Formula, System, Functional, Remark, Result
amorphous InGaZnO4 of low density (4.75 g/cm³), "In atom (bonded to 5 O; 3.51 Å from the defect) at interstitial H (charge -1; as a hydroxyl; nearest metals In at 2.6 Å, Zn at 2.7 Å, In at 2.7 Å, Ga at 3.0 Å and Ga at 3.1 Å)", DFT-r2SCAN, "such values missed their lab check, which had only other elements; a learned potential made the glass; metals trap two of the electrons, and in HSE06 such forms are almost never as stable as charge +1", quadrupole coupling C_Q of ¹¹⁵In 94 MHz; field-gradient asymmetry η 0.85
amorphous In-Ga mixed oxide with a molar In-to-Ga ratio of 1:1, "In atom (with a share of the trapped electrons; neighbours O at 2.17, 2.21, 2.23 and 2.29 Å; nearest metal In at 2.87 Å; 1.83 Å from the defect) at an O vacancy (charge 0; the missing O was bonded to 2 In and 1 Ga; nearest metals In at 1.6 Å, In at 1.8 Å, Ga at 2.2 Å, Ga at 3.6 Å and Ga at 3.7 Å)", LAK on r2SCAN geometries, "such values missed their lab check, which had only other elements; a learned potential made the glass", quadrupole coupling C_Q of ¹¹⁵In -285 MHz; field-gradient asymmetry η 0.65
amorphous In-Ga-Zn oxide (In:Ga:Zn = 2:1:1), "In atom (bonded to 5 O at 2.11 to 2.24 Å) (the higher in coupling of 2 such), defect-free, quenched sample 2", HSE06 on r2SCAN geometries, "such values missed their lab check, which had only other elements; a learned potential made the glass", quadrupole coupling C_Q of ¹¹⁵In 242 MHz
a-In–Ga–Zn–O with cation ratio In:Ga:Zn = 3:1:2, "In atom (bonded to 5 O; to 6 O without the defect; 2.29 Å from the defect) at an O vacancy (charge +2; the missing O was bonded to 4 In; nearest metals In at 2.0 Å, In at 2.3 Å, In at 2.4 Å, In at 2.4 Å and Ga at 3.3 Å)", HSE06 on r2SCAN geometries, "such values missed their lab check, which had only other elements; a learned potential made the glass; includes a lasting rearrangement of the glass", quadrupole coupling C_Q of ¹¹⁵In 200 MHz
a-In–Ga–Zn–O with cation ratio In:Ga:Zn = 10:1:1, "In atom (bonded to 5 O at 2.00 to 2.24 Å), defect-free, quenched sample 1", LAK on r2SCAN geometries, "such values missed their lab check, which had only other elements; a learned potential made the glass", quadrupole coupling C_Q of ¹¹⁵In 203 MHz
amorphous In-Zn mixed oxide with a molar In-to-Zn ratio of 1:1, "In atom (bonded to 5 O; 3.06 Å from the defect) at an O vacancy holding one H (charge -1; as H on metal; the missing O was bonded to 2 In and 1 Zn; nearest metals In at 1.9 Å, Zn at 2.1 Å, In at 2.2 Å, In at 3.2 Å and Zn at 3.6 Å)", DFT-r2SCAN, "such values missed their lab check, which had only other elements; a learned potential made the glass; the structure isn't a minimum in HSE06; it may ionize in a larger cell; metals trap two of the electrons, and in HSE06 such forms are almost never as stable as charge +1", quadrupole coupling C_Q of ¹¹⁵In -228 MHz; field-gradient asymmetry η 0.62
amorphous In-Ga mixed oxide with a molar In-to-Ga ratio of 3:1, "In atom (bonded to 6 O; 3.53 Å from the defect) at an O vacancy holding one H (charge -1; as H on metal; the missing O was bonded to 3 In and 1 Ga; nearest metals In at 2.0 Å, Ga at 2.1 Å, In at 2.5 Å, In at 3.3 Å and In at 3.6 Å)", LAK on r2SCAN geometries, "such values missed their lab check, which had only other elements; a learned potential made the glass; it may ionize in a larger cell; metals trap two of the electrons, and in HSE06 such forms are almost never as stable as charge +1; includes a lasting rearrangement of the glass", quadrupole coupling C_Q of ¹¹⁵In 142 MHz
a-In–Ga–Zn–O with cation ratio In:Ga:Zn = 3:1:1, "In atom (bonded to 5 O; 3.63 Å from the defect) at an O vacancy holding two H (charge +2; as one H on metal and a hydroxyl; the missing O was bonded to 2 In and 2 Zn; nearest metals In at 2.0 Å, Zn at 2.2 Å, In at 2.4 Å, Zn at 2.7 Å and Zn at 3.1 Å)", LAK on r2SCAN geometries, "such values missed their lab check, which had only other elements; a learned potential made the glass", quadrupole coupling C_Q of ¹¹⁵In -157 MHz